First-principles data

ordered Hf₀.₇₅Zr₀.₂₅Se₀.₇₅Te₁.₂₅ (space group P3m1, trigonal), substitutional Cl on the Te site (Cl_Te) (site 1 of 5), 1 in every 20 substituted by MS0 → DOS near EF (about ±0.4 eV) 0.259 states/eV per atom
Cu₄In₃Sn (space group Pmm2, orthorhombic), substitutional Pb on the In site (Pb_In) (site 2 of 3), 1 in every 12 substituted by AM05 → DOS near EF (about ±0.4 eV) 0.320 states/eV per atom
Mo₃ReS₆Se₂ (space group Pmm2, orthorhombic), neutral S on the Se site (S_Se), supercell of 24 atoms by SOGGA (remark: doubtful: the cells may differ in a second way, such as a distortion that only some of them made, so their differences needn't come from the stated change) → DOS near EF (about ±0.4 eV) 0.190 states/eV per atom
Ti₇C₂N₅ (space group R-3m, rhombohedral), substitutional O on the N site (O_N) (site 2 of 3), 6.67% O substitution by PBEsol+U → DOS near EF (about ±0.4 eV) 0.328 states/eV per atom